Simulation summary

crystal, symmetry, case, method, remark, result
rhombohedral ordered Mg₀.₅Cd₀.₅O, R3̄m, substitutional F on the O site (F_O), r2SCAN with HSE06 band edges, -, (+/0) thermodynamic transition level above the valence band edge 2.92 eV; (+/0) thermodynamic transition level below the conduction band edge 0.02 eV
trigonal SrCu₂GeS₄, P3₂21, substitutional Mg on the Cu site (Mg_Cu), r2SCAN with HSE06 band edges, further charges may be stable, (+/-) thermodynamic transition level above the valence band edge 1.87 eV; (+/-) thermodynamic transition level below the conduction band edge 0.51 eV